Crystal  Case  Functional  Remark  Change in magnesium 2p binding energy from its perfect-crystal value [eV]
MgO  aluminum at the magnesium position complexed with hydrogen in an interstitial position, charge 0, atom: Mg with 1 H at 1.72 Å and 6 O at 2.04 to 2.60 Å, 1.7 Å from the defect  PBEsol ΔSCF on r2SCAN geometries  such values missed their lab check, which had only other elements; the frozen core may make Mg's shifts 10 to 20% too large  -0.18